AlMe2Cl adsorbed on bare monoclinic HfO2(001), coverage 0.95 per nm², intact
functional: RPA@PBEsol//r2SCAN+rVV10
remark: not checked against measurements; counts from the monomer, though the vapour can be largely dimers; the surface is metastable, as it has a lower form; a bond of the surface opens
adsorption energy, defined as E(adsorbate/surface) − E(surface) − E(free adsorbate): -3.19 eV